Computed values

Q: What does r2SCAN with HSE06 band edges give for the H_{i} defect in MgSiAsP in Cc (at the chemical potential limit most favorable to the defect)?
A: The defect formation energy of the +1 charge state for EF at the valence band edge is 0.54 eV and the defect formation energy of the -1 charge state for EF at the valence band edge is 3.07 eV.

Task: estimate the HSE result for a (001)-oriented surface of perovskite TbRhO3 (top layer 2 O, then O, from the bulk band edges) (remark: 4f levels left out).
Answer: E_vac − E_CBM 3.26 eV

Task: estimate the r2SCAN with HSE06 band edges result for the Sb_{Si} defect in silicon triboride in Imma (8i site, fractional coordinates 0.23, 0.25, 0.56, growth regime where this defect forms most readily) (remark: further charges may be stable).
Answer: defect formation energy at mid-gap 0.41 eV

Task: estimate the r2SCAN with HSE06 band edges result for O on F's site in RbZnBe3F9 in P-6c2 (site 6k at 0.42 0.28 0.25).
Answer: zero-phonon line energy E_ZPL for capture of an electron by the defect with charge 0 4.44 eV, Franck–Condon relaxation energy on electron trapping by the 0 charge state 1.85 eV, mean energy of the phonons coupled to electron capture by a center of charge 0 88 meV, Huang–Rhys factor S (lower bound, electron capture, q = 0) 20.9, classical electron capture barrier ΔEb (initial charge 0) 0.90 eV and PL peak position for radiative electron capture by the 0 charge state 2.59 eV

Task: estimate the r2SCAN+rVV10 with HSE06 band edges result for the V_{Se} defect in CsAs2Se3 in Pnma (Wyckoff 8d, x = 0.12, y = 0.51, z = 0.34) (remark: further charges may be stable).
Answer: zero-phonon line energy E_ZPL for capture of an electron by the defect with charge +1 1.28 eV, Franck–Condon relaxation energy on electron trapping by the +1 charge state 0.73 eV, mean energy of the phonons coupled to electron capture by a center of charge +1 9 meV, Huang–Rhys factor S (lower bound, electron capture, q = +1) 76.8, classical electron capture barrier ΔEb (initial charge +1) 0.11 eV and PL peak position for radiative electron capture by the +1 charge state 0.55 eV

Q: What does r²SCAN give for a neutral Cu vacancy in Cu2HgSiSe4 in Pmn21 (Cu-rich)?
A: The defect formation energy without geometry optimisation is 0.31 eV.

Q: What does r2SCAN+rVV10 give for a (-111)-oriented surface of PtB2S4O16 in P-1 (top layer O (out of BO), then O, B (out of BO) and 4 O)?
A: The average surface stress (fxx + fyy)/2 (positive in tension) is 0.6 N/m.

Q: What does HSE give for Si on B's site in BiSc(BO3)2 in R-3?
A: The (+1/-1) transition level above the valence band is 3.31 eV and the (+1/-1) transition level below the conduction band is 1.82 eV.

Task: estimate the r2SCAN+rVV10 result for a (01-15)-oriented surface of BiSiTe3 in R-3 (top layer Te, then Te, Bi, Si and Te, from the bulk band edges).
Answer: valence band maximum below the vacuum level 5.06 eV

Q: What does HSE give for a (001)-oriented surface of ordered Ga0.25Al0.75N in Pm (top layer AlN, then AlN and AlN, from the bulk band edges)?
A: The valence band maximum below the vacuum level is 6.60 eV.

Task: estimate the r2SCAN+rVV10 with HSE06 band edges result for the Se_{S} defect in Sr6SeS5 in C2/m (at (x, y, z) = (0, 0.33, 0), Wyckoff 4g).
Answer: unpaired-spin count for q = +1 1 and unpaired-spin count for q = 0 0.00

Task: estimate the r2SCAN with HSE06 band edges result for the V_{Se} defect in thorium oxyselenide in P4/nmm (remark: further charges may be stable).
Answer: unpaired-spin count for q = +2 0.00 and unpaired-spin count for q = +1 1

Q: What does r²SCAN give for a (100)-oriented surface of BaAl2Si2 in Cmcm (top layer BaAl2Si2, then BaAl2Si2)?
A: The vacuum work function is 3.37 eV.

Q: What does r2SCAN+rVV10 give for a (010)-oriented surface of C14H28Cu2O20 in P-1 (top layer H (out of HO), then H, H (out of H2O), HO (out of H2O), O (out of HO) and H, from the bulk band edges)?
A: The valence band maximum below the vacuum level is 5.49 eV.

Q: What does r2SCAN with HSE06 band edges give for Al vacancy in Sr5CaAl2O8F2 in Fmm2?
A: The zero-phonon line energy E_ZPL for capture of an electron by the defect with charge -2 is 3.77 eV, the Franck–Condon relaxation energy on electron trapping by the -2 charge state is 1.37 eV, the mean energy of the phonons coupled to electron capture by a center of charge -2 is 50 meV, the Huang–Rhys factor S (lower bound, electron capture, q = -2) is 27.4, the classical electron capture barrier ΔEb (initial charge -2) is 1.06 eV and the PL peak position for radiative electron capture by the -2 charge state is 2.41 eV.

Task: estimate the r²SCAN result for a (0001)-oriented surface of Fe3GaGe2 in P6/mmm (top layer Fe3Ga, then 2 Ge).
Answer: vacuum work function 5.15 eV